Calculations on an Al(110)/rhombohedral InSe(0001) stack with r2SCAN+rVV10 yield a shortest distance across of 2.88 Å and an interface dipole of -0.0902 eV.
Calculations on the SrS(100)/XeF3(11-1) heterojunction with r2SCAN+rVV10 with HSE06 band edges yield a valence offset (film less substrate) of 0.807 eV and a conduction offset (film less substrate) of -0.00762 eV.